Simulation summary

Within DFT (LDA), zinc metastannate (ZnSnO3) (space group No. 161) (remark: doubtful: it includes the strain energy of another functional's geometry) is found to have an energy per atom referenced to the R32 structure of -29.38 meV per atom.